Calculated properties

Within MACE-MPA-0 (machine-learned potential), Sn4S2OSe3Te2 (Pm) (remark: doubtful: it includes the strain energy of another functional's geometry) is found to have an E_mix (ref. Sn4S3Se3Te2 and Sn4O3Se3Te2, both Pm) of 18.01 meV/atom.
Within DFT-HSE06, hexagonal CsMo3S3 (P63/m, hexagonal) (remark: doubtful: the run may have ended in a false, metastable or unconverged electronic or spin state) is found to have a calculated VBM–CBM gap of 0.25 eV.
Within DFT-PBEsol, tetragonal Ba2ScO4 (I4/mmm, tetragonal) is found to have a DOS within ~0.2 eV of EF of 1.111 states/eV per atom.
Cd substituting for Ga in Ag2GaBO4 (I-4) (1 in 5) was studied in DFT-r2SCAN, where its a-axis lattice constant equals 4.878 angstrom, its c lattice constant equals 7.701 angstrom, its average distance from the dopant site to its 4 nearest neighbors equals 2.153 angstrom and its per-atom volume change ΔV/V0 equals 1.904 %.
The (100) surface of tetragonal ZrTiSn (I4/mmm, tetragonal) (film thickness 5.9 Å) was studied in PBEsol+DMFT, where its maximum long-time d-shell magnetic moment in the paramagnetic phase equals 0.888 μB, its maximum equal-time d-shell moment equals 1.848 μB and its mass enhancement m*/m equals 1.409.
Within DFT-r2SCAN, the (110) surface of tetragonal Mg3La4Ge (P4/mmm, tetragonal) (film thickness 11.1 Å) is found to have a WF of 3.16 eV.
Within DFT-PBEsol, the (10-10) surface of trigonal Rh5Co (P-3m1, trigonal) (film thickness 9.2 Å) is found to have a surface energy γ of 2.74 J m⁻².
tetragonal ordered Mg0.5Zn0.5Zr2 (P4/mmm, tetragonal) was studied in DFT-r2SCAN (remark: doubtful: it relaxed to a cell whose proportions differ from the given one's by over 8%), where its lowest Γ-point phonon frequency excluding acoustic modes (imaginary reported as negative) equals 79.94 1/cm.
Within DFT-r2SCAN, a Bi-on-Te substitution (site 2 of 4) in trigonal ordered W0.5Mo0.5SeTe (P3m1, trigonal) (on 1 of 12 sublattice sites) (remark: doubtful) is found to have a net spin magnetisation per cell of 0.243 μB and a maximum local spin moment of 0.036 μB.
Within DFT-r2SCAN, UN (Fm-3m) is found to have a DOS within ~0.4 eV of EF of 1.270 states/eV per atom, a spin polarization ratio near the Fermi energy of 56.06 % and a maximum local spin moment of 1.313 μB. Experiment gives it an ordered moment of 0.75 μB (NaCl type, for U, 0 K, neutron diffraction).
orthorhombic ordered Mo0.5W0.5PdPt (Pmm2, orthorhombic) was studied in DFT-PBEsol, where its cell volume per atom equals 14.7 Å³ per atom.
An O-on-N substitution (site 2 of 3) in rhombohedral GaAl5N5P (R3, rhombohedral) (on 1 of 10 sublattice sites) was studied in DFT-r2SCAN, where its a-axis lattice constant equals 5.594 angstrom, its c lattice constant equals 16.20 angstrom, its average distance from the dopant site to its 4 nearest neighbors equals 1.925 angstrom and its per-atom volume change ΔV/V0 equals 2.283 %.
Within DFT-r2SCAN, a neutral Ta monovacancy in a sheet of PtTa2Se6 (27-atom host supercell) is found to have a height difference Δz between the highest and lowest atoms of 3.870 angstrom, an average outward displacement of the defect's nearest neighbors of 0.129 angstrom and a largest displacement magnitude among host-lattice atoms of 0.827 angstrom.
Within SevenNet-0 (machine-learned potential), an Au-on-Cu substitution (next to 7 Cu, 2 Ni and 3 Zn) in triclinic NiCu7Zn4 (P-1, triclinic) (on 1 of 14 sublattice sites) is found to have a substitutional energy of -0.05 eV.
Within DFT-r2SCAN, a S-on-F substitution in rhombohedral FrRhF6 (R-3, rhombohedral) (on 1 of 18 sublattice sites) is found to have a net spin magnetisation per cell of 6.999 μB and a maximum local spin moment of 1.111 μB.
A Sr-on-In substitution in rhombohedral AgInSe2 (R-3m, rhombohedral) (on 1 of 7 sublattice sites) was studied in BEEF-vdW, where its calculated electronic gap between occupied and empty levels equals 0.000 eV.
Ca substituting for La in LaPdP (P63/mmc) (1 in 8) was studied in DFT-r2SCAN, where its a-axis lattice constant equals 4.258 angstrom, its average distance from the dopant site to its 12 nearest neighbors equals 3.162 angstrom and its per-atom volume change ΔV/V0 equals -0.756 %.
Within SevenNet-0 (machine-learned potential), a neutral Ta monovacancy in tetragonal ScZrTaO6 (P42nm, tetragonal) (36-atom supercell, referenced to the pure elements) is found to have a formation energy E_f of 17.56 eV.
Within DFT-HSE06, an As-on-Pd substitution in C11b Ti2Pd (on 1 of 9 sublattice sites) is found to have a DOS within ~0.4 eV of EF of 0.524 states/eV per atom.
Within DFT-r2SCAN, a neutral Ge monovacancy in tetragonal Ba2GeBi5 (I4mm, tetragonal) (32-atom host supercell) (remark: doubtful: the cells may differ in a second way, such as a distortion that only some of them made, so their differences needn't come from the stated change) is found to have a largest displacement magnitude among host-lattice atoms of 0.624 angstrom.
A neutral Pt monovacancy (next to 3 Ge, 4 Pt and 2 Si) in monoclinic ordered Pt3Ge1.5Si0.5 (C2/m, monoclinic) (30-atom host supercell) was studied in optB88-vdW, where its DOS within ~0.4 eV of EF equals 0.358 states/eV per atom.
A Ga-on-Ge substitution in tetragonal Y2CdGe2 (P4/mbm, tetragonal) (on 1 of 12 sublattice sites) was studied in optPBE-vdW, where its DOS within ~0.4 eV of EF equals 0.358 states/eV per atom.
The (010) surface of ZrTi2Nb6 (C2/m) (9.2 Å film) was studied in DFT-PBEsol, where its WF equals 4.49 eV.
Within DFT-PBEsol, monoclinic FrRbK2Br2Cl2 (P2/m, monoclinic) is found to have a static εr of 6.5.